Simulation summary

When the Si$_\text{Ga}$–Mg$_\text{Ga}$ complex in zinc-blende gallium phosphide (charge 0) is calculated with DFT-r2SCAN, the mean Bader charge on 2 Ga atoms at 5.1 Å from the defect centre is 0.80 e and the net Bader charge of one gallium atom located 5.8 Å from the centre of the defect is 0.80 e. When a Zn atom (bonded to 4 O at 1.91 to 2.13 Å) in amorphous Ga-Zn oxide (Ga:Zn = 1:2) (defect-free, quenched sample 7) is calculated with LAK on r2SCAN geometries (remark: such values missed their lab check; a learned potential made the glass), the zinc-67 quadrupolar coupling C_Q is 18.1 MHz. We ran ωB97M(2) with measured sublimation enthalpies and rev-vdW-DF2's formation energy of the solid on the reaction Ni(iPr-amd)2(g) + Al(CH3CH(CH2)CH3)3(g) → NiAl(s) + 2 CH3CH(CH3)NC(CH3)NC(CH3)CH3(g) + 3 CH3C(CH2)CH3(g) + 5/2 H2(g) (iPr-amd: N,N'-diisopropylacetamidinate) (remark: the same calculation in ωB97M-V missed its lab check) and found that its reaction enthalpy ΔH at T = 298 K is 1.64 eV. We ran DFT-r2SCAN on a Zn atom (bonded to 4 O; 3.44 Å from the defect) at an O vacancy (charge +2; the missing O was bonded to 4 In; nearest metals In at 2.3 Å, In at 2.5 Å, In at 2.7 Å, In at 2.8 Å and Zn at 3.1 Å) in amorphous In-Zn-O with In:Zn = 1:1 (remark: not checked against measurements; a learned potential made the glass; includes a lasting rearrangement of the glass; without the cell's charged background, about 0.2 eV higher per unit of positive charge; with the core hole its sign may differ) and found that its initial-state chemical shift of the Zn 1s binding energy from its mean in the defect-free film is 0.56 eV and its defect-induced initial-state shift in the Zn 1s binding energy of the same atom is 0.22 eV. When an O vacancy with added H and F near the interface of SiO2 on Si0.75Ge0.25(001) strained to Si (0.3 Å into the Si0.75Ge0.25 from interface 1) is calculated with HISS (remark: one site in one model; shallow levels aren't counted), the q (E$_{VBM}$ ≤ E$_F$ ≤ E$_{CBM}$, Si$_{0.75}$Ge$_{0.25}$) is 0.00 e. We ran harmonic transition-state theory on optB88-vdW//rev-vdW-DF2 on the elementary step NH$_3$* → NH$_2$* + H* on Ir(111) precovered with 1.2 cyclopentadienyl groups per nm² (1.61 nm² cell) (remark: the same calculation in rev-vdW-DF2 missed its lab check on clean surfaces' barriers; any barrier to entering the layer is left out) and found that its decadic logarithm of the reactive sticking coefficient at 300 °C in the absence of blocking by the layer is -4.1. We ran rev-vdW-DF2 on r2SCAN+rVV10 geometries on one Pb atom on free-standing monolayer 1T-PtS2 with one S vacancy in the upper face (remark: not checked against measurements; may not be converged; assumes that the spin changes freely) and found that its E$_b$(top→bottom) through the sheet, referenced to the landing site is 2.63 eV and its through-sheet diffusion barrier from below, starting at the landing site is 2.12 eV. We ran LAK with a full core hole on r2SCAN geometries on an O atom (neighbours Ga at 1.91 Å (which has 5 O), In at 2.06 Å (6 O), In at 2.18 Å (6 O), In at 2.32 Å (6 O); 2.36 Å from the defect) at an O vacancy (charge +2; the missing O was bonded to 3 In and 1 Zn; nearest metals In at 2.3 Å, In at 2.3 Å, Zn at 2.5 Å, In at 2.5 Å and Ga at 3.4 Å) in amorphous multicomponent oxide with In, Ga and Zn cations in a mole ratio of 3:2:1 (1 eV broadening, energy scale calibrated to ZnO's measured peak) (remark: such values missed their lab check; a learned potential made the glass; includes a lasting rearrangement of the glass) and found that its O K-edge onset energy (σ = 0.25 Mb) is 532.19 eV, its O K-edge XAS centroid (528–548 eV) is 538.84 eV, its O K-edge XANES peak energy (peak 1 of 3) is 534.1 eV, its energy position of oxygen K-edge XANES peak 2 of 3 is 539.4 eV and its O K-edge XANES peak position (peak 3 of 3) is 543.2 eV. We ran RPBE on orthorhombic SnCu$_3$ (space group No. 59) (D0a structure, axes b < c < a, in shear on (010) along [100], other stresses relaxed) and found that its true shear stress τ at γ = 17.5% is 4.43 GPa, its true shear stress τ at γ = 19.2% is 4.29 GPa and its true shear stress τ at γ = 21% is 3.98 GPa. We ran RPBE on r2SCAN geometries on an extra Re atom in amorphous Ni50Zr50 (relaxed from the largest voids, mean over sites) (remark: the same calculation in r2SCAN missed its lab check; a learned potential made the glass; some hops end in hardly any well; other atoms move most in some hops; single hops understate the barrier to diffusion) and found that its lowest single-hop migration barrier is 0.93 eV. We ran DFT-r2SCAN on Mn on the Mo site at the tetragonal MoSi$_2$(110)/Si-terminated 3C-SiC(111) coincidence interface (most stable site, one solute atom per 0.71 nm², matched at 4:9 surface cells, rotated by 0.1°, SiC strained by -2% and -2.3%) (remark: an idealized interface, with no sites tried inside the SiC) and found that its shortest Mn-Si distance from the solute is 2.37 Å, its shortest Mn-Mo distance from the solute is 3.02 Å, its Bader charge of the manganese solute is -0.04 e, its local magnetic moment of the Mn solute from Hirshfeld analysis is 0.00 Bohr magnetons and its V$_{Vor}$(Mn solute) is 12.4 Å³. When the reaction SiH3N(CH3)2* → N(CH3)2* + SiH3* on Si-terminated CoSi2(111) precovered with 6.3 CH2CHCH2 per nm² (1.12 nm² cell) is calculated with rev-vdW-DF2 (remark: this method missed its lab check on clean surfaces' barriers; the barrier may be too high, as the path starts above the reactants' lowest state; the surface itself rearranges; the layer rearranges into a higher form than its reference, and a lower one may exist; the search may have missed a lower arrangement of the layer; the barrier may be too low, as DFT didn't follow the whole path; a lower path may have been missed), the apparent activation energy relative to the gas-phase reactant is 6.63 eV. When the reaction In-O + CH3OH → In-OCH3 + H-O of one molecule with one In-O bond in amorphous phase of In$_2$O$_3$ (at one 2.19 Å bond picked as typical, with the attacked In bonded to 6 O, and the leaving O to 4 In at angles of 97°, 98° and 99° to the bond) is calculated with r2SCAN+rVV10 (remark: this method missed its lab check on reaction energies; a learned potential made the glass; other bonds change too; the search is unsure in glasses with a metal; the molecule splits at another bond first; the attacked bond doesn't fully break), the reaction free energy (25 °C, 1 bar of each gas) is 3.71 eV, the reaction free energy (400 °C, 1 bar of each gas) is 4.50 eV and the reaction free energy (900 °C, 1 bar of each gas) is 5.50 eV. We ran harmonic transition-state theory on optB88-vdW//rev-vdW-DF2 on the reaction SiH3N(CH3)2* → SiH2N(CH3)2* + H* on Si-terminated IrSi(011) (axes b < a < c) precovered with 3.8 PF3 per nm² (1.57 nm² cell) (remark: the same calculation in rev-vdW-DF2 missed its lab check on clean surfaces' barriers; the layer rearranges into a higher form than its reference, and a lower one may exist; any barrier to entering the layer is left out; may be too fast, as any rise to the separated fragments isn't counted) and found that its decadic logarithm of the reactive sticking coefficient at 300 °C in the absence of blocking by the layer is -2.9. When an O atom (bonded to 4 In; 2.79 Å from the defect) at an O vacancy holding two H (charge 0; as two H on metals; the missing O was bonded to 2 In and 2 Ga; nearest metals Ga at 2.0 Å, Ga at 2.0 Å, In at 2.6 Å, In at 2.6 Å and Ga at 3.5 Å) in amorphous In-Ga oxide (In:Ga = 2:1) is calculated with DFT-r2SCAN (remark: not checked against measurements; a learned potential made the glass; with the core hole its sign may differ), the initial-state chemical shift of the O 1s binding energy from its mean in the defect-free film is 0.20 eV and the defect-induced initial-state shift in the O 1s binding energy of the same atom is -0.13 eV. We ran r2SCAN on PBEsol geometries on randomly distributed Nb_Ti substitutional defects in orthorhombic titanium disilicide (space group No. 70) (6.2 per 100 lattice sites, or 19% of the Ti sites) and found that its DOS at E$_F$ is 0.27 states/(eV atom).